{"compound": "Hg6BeS2Se5", "space_group": "R3m", "method": "vdW-DF2", "volume [Å³/atom]": 30.5}
{"compound": "Mg₆SeTe₅", "space_group": "R3", "system": "+3% biaxial strain parallel to (101̄0), zero out-of-plane strain", "method": "DFT (PBEsol)", "energy relative to the unstrained cell [meV/atom]": 14.24, "mean in-plane stress, positive in tension [GPa]": 2.248}